[transition-state theory on r²SCAN+rVV10 (no better than guessing on published processes)] bare Cu(111) versus amorphous SiO2 with 4.1 OH per nm², initial uptake of HfI4 after the inhibitor acetic acid (100 Pa; a full layer wherever it stays), precursor at 10 Pa (remark: this method missed its lab check on sticking probabilities; first steps on ideal surfaces, not a film's selectivity; one patch of a glass that a learned potential made; the limits are for a further step that takes 1 s or no time; the reference surface relaxed to a lower form; the slab has a lower form; this approach missed its lab check on selectivity; uptake on Cu(111) is rough; uptake on SiO2 may be too high): minimum log10 ratio of the uptake rate on Cu(111) to that on SiO2 at 150 °C = -8.3, minimum log10 ratio of the uptake rate on Cu(111) to that on SiO2 at 250 °C = -7.9, upper estimate of log10 of the uptake rate on Cu(111) relative to SiO2 at 150 °C = -2.9, upper estimate of log10 of the uptake rate on Cu(111) relative to SiO2 at 250 °C = -3.2